LDA predicts that Cu (space group Fm-3m) has an electronic density of states near the Fermi level (within about 0.2 eV) of 0.308 states/eV per atom and an average Fermi velocity of 10.80 10⁵ m/s.
PBEsol gives the (0001) surface plane of low quartz (SiO$_{2}$) (5.5 Å film) an average distance from each atom to its closest neighbor of 1.576 Å, a distance between the top and bottom atomic planes of the slab of 4.483 Å and a shortest nearest-neighbor distance of 1.521 Å.
PBEsol gives the (100) surface plane of TiVO$_{4}$ (space group P-42$_{1}$m, no. 113) (9.1 Å film) a largest on-site spin moment of 1.349 μ_B.
LDA (VWN) gives a (10-10)-oriented slab of AuCuSn$_{2}$ (about 8 Å thick) an electronic density of states near the Fermi level (within about 0.2 eV) of 0.607 states/eV per atom.